compound & space group & system & method & remark & theoretical band gap [eV] & experimental value \\
\hline
AlInB₂As₄ & Pmm2 & - & DFT (PBEsol) & doubtful: the gap is so narrow that the bands may be crossed or inverted & 0.09 & - \\
Ga₂Cu₃ScO₆ & P-3m1 & using the ScCu₃In₂O₆ cell parameters & evGW0@r2SCAN & - & 1.71 & - \\
trigonal Se & P3121 & +2% uniaxial strain along [0001] & DFT (LDA) & doubtful: it relaxed to a cell whose proportions differ from the given one's by over 8% & 0.00 & unstrained Se (P3121): band gap 1.8 eV (298 K) \\
Sr2AgAuPSb & Cm & - & hybrid DFT (HSE06) & - & 0.00 & - \\